Computed values

1. Ga₃PAs₂(010) (Imm2), slab thickness = 5.9 Å: DFT (PBEsol) mean nearest-neighbor separation 2.393 angstrom, height difference between the highest and lowest nuclei in the film 4.438 angstrom, separation of the closest pair of atoms 2.366 angstrom
2. TiNiSi₂(100) (Pmmn), slab thickness = 3.8 Å: DFT (PBEsol) mean nearest-neighbor separation 2.330 angstrom, height difference between the highest and lowest nuclei in the film 2.327 angstrom, separation of the closest pair of atoms 2.247 angstrom
3. FeTi2S4 (C2/m), (001) surface, 5.0 Å film: DFT (LDA) (remark: doubtful) mean nearest-neighbor separation 2.227 angstrom, height difference between the highest and lowest nuclei in the film 4.402 angstrom, separation of the closest pair of atoms 2.195 angstrom
4. alpha-GeSe, isolated sheet, 2L: rev-vdW-DF2 mean nearest-neighbor separation 2.553 angstrom, vertical distance between the top and bottom atoms 8.117 angstrom, average layer-to-layer distance 5.545 angstrom
5. MnP-type CrP(001), slab thickness = 8.9 Å: DFT (PBE) (remark: doubtful) mean nearest-neighbor separation 2.315 angstrom, height difference between the highest and lowest nuclei in the film 8.292 angstrom, separation of the closest pair of atoms 2.298 angstrom
6. ordered In₀.₄Ga₀.₄Al₀.₂As(11-20) (R3m), slab thickness = 4.1 Å: DFT (PBEsol) mean nearest-neighbor separation 2.443 angstrom, height difference between the highest and lowest nuclei in the film 2.821 angstrom, separation of the closest pair of atoms 2.395 angstrom
7. AlGaO3 (R3c), (11-20) surface, 4.9 Å film: DFT (PBEsol) mean nearest-neighbor separation 1.835 angstrom, height difference between the highest and lowest nuclei in the film 4.261 angstrom, separation of the closest pair of atoms 1.758 angstrom
8. BeZn3S3Se (P3m1), (11-20) surface, 7.5 Å film: DFT (PBEsol) mean nearest-neighbor separation 2.208 angstrom, height difference between the highest and lowest nuclei in the film 6.343 angstrom, separation of the closest pair of atoms 2.039 angstrom
9. InAl2N3 (Cmc21), (110) surface, 4.9 Å film: DFT (r2SCAN) mean nearest-neighbor separation 1.872 angstrom, height difference between the highest and lowest nuclei in the film 3.163 angstrom, separation of the closest pair of atoms 1.792 angstrom
10. CuAu-type NaBi(110), slab thickness = 7.2 Å: DFT (PBEsol) mean nearest-neighbor separation 3.361 angstrom, height difference between the highest and lowest nuclei in the film 5.496 angstrom, separation of the closest pair of atoms 3.319 angstrom
11. GeNiSi(110) (F-43m), slab thickness = 5.9 Å: DFT (PBE) mean nearest-neighbor separation 2.392 angstrom, height difference between the highest and lowest nuclei in the film 4.322 angstrom, separation of the closest pair of atoms 2.324 angstrom
12. PbGe₃Se₄, isolated sheet: DFT (PBE) mean nearest-neighbor separation 2.589 angstrom, vertical distance between the top and bottom atoms 2.795 angstrom, length of lattice vector a 8.817 angstrom, lattice constant b 16.22 angstrom, mean Ge–neighbor distance (3 nearest neighbors) 2.629 angstrom, mean Pb–neighbor distance (3 nearest neighbors) 2.875 angstrom
13. Pb3SSeTe (P3m1), (11-20) surface, 8.9 Å film: DFT (PBE) mean nearest-neighbor separation 2.855 angstrom, height difference between the highest and lowest nuclei in the film 7.224 angstrom, separation of the closest pair of atoms 2.753 angstrom
14. Mg2PCl (P3m1), (11-20) surface, 11.9 Å film: DFT (PBE) mean nearest-neighbor separation 2.490 angstrom, height difference between the highest and lowest nuclei in the film 10.93 angstrom, separation of the closest pair of atoms 2.448 angstrom
15. ZrS, slab model of the (10-10) surface, approx. thickness 12 Å, N instead of the outermost S: DFT (PBEsol) mean nearest-neighbor separation 2.468 angstrom, vertical distance between the top and bottom atoms 9.545 angstrom, shortest interatomic distance between a substituted site and the remainder of the film 2.245 angstrom
16. VNiSi(110) (F-43m), slab thickness = 7.7 Å: DFT (PBEsol) mean nearest-neighbor separation 2.300 angstrom, height difference between the highest and lowest nuclei in the film 5.909 angstrom, separation of the closest pair of atoms 2.255 angstrom